Computed values

Formula & Symmetry & Case & Functional & Result \\
\hline
Nb$_2$SiN & P4/mmm & - & GGA-PBEsol & ΔE$_f$ -0.36 eV per atom \\
moly disulfide & - & nanosheet, lattice parameters set to MoSe$_2$ values & GGA-PBEsol & IP 5.75 eV \\